Calculated properties

1. orthorhombic CoNiGeSi (Pmn21), neutral Si antisite on the Ge site (Si_Ge), 32-atom supercell, elemental reference states: DFT-PBEsol formation enthalpy -0.54 eV
2. tetragonal ordered Si0.5Ge0.5 (I-4m2), neutral Si vacancy (V_Si) (next to 2 Ge and 2 Si), 30-atom host supercell, Si-rich regime: SCAN (remark: doubtful: it includes the strain energy of another functional's geometry) formation enthalpy 3.62 eV
3. tetragonal Ti2CN (P4/mmm), neutral N antisite on the C site (N_C), 32-atom supercell, elemental reference states: DFT (LDA) (remark: doubtful: it includes the strain energy of another functional's geometry) formation enthalpy -2.31 eV
4. trigonal PtSeS (P3m1), neutral Pt vacancy (V_Pt) (next to 6 S), 36-atom supercell, elemental reference states: r2SCAN+D3(BJ) formation enthalpy 4.57 eV
5. cubic Ge3N4 (I-43d), neutral F in an interstitial position (F_i), 28-atom host supercell, N-rich regime: DFT-PBE formation enthalpy 1.05 eV
6. trigonal Cd5HgS6 (P3m1), neutral Hg antisite on the Cd site (Hg_Cd) (site 4 of 5), 36-atom supercell, elemental reference states: PET-MAD-S 1.6 (machine-learned potential) formation enthalpy 1.23 eV
7. PdTeSe (P3m1), neutral Te vacancy, 27-atom cell, from the pure elements: PET-OMat-S (machine-learned potential) formation enthalpy 1.39 eV
8. trigonal ordered Sn0.5Ge0.25Si0.25 (P3m1), neutral Sn vacancy (V_Sn) (next to 1 Ge and 3 Si), biaxially strained by -0.75% in the (0001) plane, supercell of 36 atoms, pure-element chemical potentials: PBE+D3(BJ) (remark: doubtful: it includes the strain energy of another functional's geometry) formation enthalpy 1.47 eV
9. rhombohedral Hf4CN3 (R-3m), neutral Hf vacancy (V_Hf) (next to 6 N), 32-atom supercell, elemental reference states: DFT-PBEsol formation enthalpy 2.98 eV
10. rhombohedral SbAs (R3m), neutral Sb vacancy (V_Sb), 32-atom host supercell, As-rich regime: MACE-MPA-0 (machine-learned potential) formation enthalpy 1.09 eV
11. monoclinic Cu3Al (P21/m), neutral Cu vacancy (V_Cu) (next to 5 Al and 7 Cu), 32-atom host supercell, Cu-rich regime: revPBE (remark: doubtful: it includes the strain energy of another functional's geometry) formation enthalpy 0.86 eV
12. monoclinic TiMoAl6 (C2/m), neutral Mo antisite on the Al site (Mo_Al) (next to 8 Al, 2 Mo and 2 Ti), 24-atom supercell, elemental reference states: rev-vdW-DF2 (remark: doubtful: it includes the strain energy of another functional's geometry) formation enthalpy 1.43 eV
13. hexagonal Ti4AlGeC2 (P-6m2), neutral Al vacancy (V_Al), -1.2% biaxial strain in the (0001) plane of the ordered structure, 32-atom supercell, referenced to the pure elements: SevenNet-0 (machine-learned potential) formation enthalpy 2.14 eV
14. tetragonal Zr2OsCu (P4/mmm), neutral Os vacancy (V_Os), 32-atom supercell, elemental reference states: PET-MAD-S 1.6 (machine-learned potential) formation enthalpy 1.60 eV
15. monoclinic KLaC4 (C2), neutral La vacancy (V_La), 24-atom supercell, elemental reference states: PET-OMat-S (machine-learned potential) formation enthalpy 5.04 eV
16. rhombohedral ordered Ba0.75Sr0.25Si2 (R32), neutral Si vacancy (V_Si) (site 1 of 2), 24-atom supercell, elemental reference states: DFT-PBEsol formation enthalpy 1.10 eV
17. GaAl4N5 (C2/m), neutral N interstitial, 30-atom cell, from the pure elements: MACE-MPA-0 (machine-learned potential) formation enthalpy 4.09 eV
18. Pd, neutral H in an interstitial position (H_i), 27-atom supercell, elemental reference states: optB88-vdW (remark: doubtful: it includes the strain energy of another functional's geometry) formation enthalpy 0.17 eV
19. trigonal Al3P2As (P3m1), neutral As antisite on the Al site (As_Al) (next to 1 As and 3 P), -1.2% equibiaxial strain in (0001) ∥ cubic {111}, supercell size: 24 atoms, pure elemental reservoirs: rSCAN (remark: doubtful: it includes the strain energy of another functional's geometry) formation enthalpy 3.01 eV
20. w-BN (P63mc), neutral B vacancy, 36-atom cell, N-rich: SevenNet-l3i5 (machine-learned potential) formation enthalpy 5.43 eV
21. rhombohedral Li4Mg2PbSn (R-3m), neutral Li antisite on the Sn site (Li_Sn), 32-atom supercell, elemental reference states: DFT-PBE (remark: doubtful) formation enthalpy 1.30 eV
22. rhombohedral ordered RuGe0.25Si0.75 (R3), neutral Ru antisite on the Ge site (Ru_Ge), 32-atom supercell, elemental reference states: PET-OMat-S (machine-learned potential) formation enthalpy 1.77 eV
23. hexagonal KZnP (P63/mmc), neutral Zn vacancy (V_Zn), biaxially strained by -1% in the (0001) plane, supercell of 24 atoms, pure-element chemical potentials: DFT-PBE formation enthalpy 2.12 eV
24. monoclinic SnPbGe2Se4 (Pm), neutral Cu in an interstitial position (Cu_i), 32-atom supercell, elemental reference states: r2SCAN+rVV10 (remark: doubtful: it includes the strain energy of another functional's geometry) formation enthalpy 0.77 eV
25. orthorhombic HfTiZr2O8 (C222), neutral O vacancy (V_O) (next to 1 Hf, 1 Ti and 1 Zr), 36-atom supercell, elemental reference states: DFT-r2SCAN formation enthalpy 6.30 eV
26. InAs, neutral In antisite on the As site (In_As), 32-atom host supercell, As-rich regime: DFT-r2SCAN (remark: doubtful: it includes the strain energy of another functional's geometry) formation enthalpy 3.08 eV
27. LiAg3 (P63/mmc), neutral Li vacancy, 24-atom cell, Ag-rich: DFT-PBEsol formation enthalpy 0.98 eV
28. rhombohedral ordered Zr0.5Ti0.5N (R-3m), neutral Ti antisite on the Zr site (Ti_Zr), 32-atom supercell, elemental reference states: DFT-r2SCAN formation enthalpy 0.08 eV
29. B2 TiRu, neutral Ti antisite on the Ru site (Ti_Ru), 32-atom host supercell, Ru-rich regime: DFT-PBEsol formation enthalpy 3.31 eV
30. triclinic In6PAs5 (P1), neutral As vacancy (V_As) (site 2 of 5), 24-atom supercell, elemental reference states: PET-OMat-S (machine-learned potential) formation enthalpy 2.14 eV
31. Sc3Al2N5 (C2/m), neutral N vacancy (next to 3 Al and 3 Sc), 30-atom cell, from the pure elements: PET-MAD-S 1.6 (machine-learned potential) formation enthalpy 4.34 eV
32. baddeleyite-type HfO2, neutral F in an interstitial position (F_i), 24-atom supercell, elemental reference states: DFT-PBE formation enthalpy 0.36 eV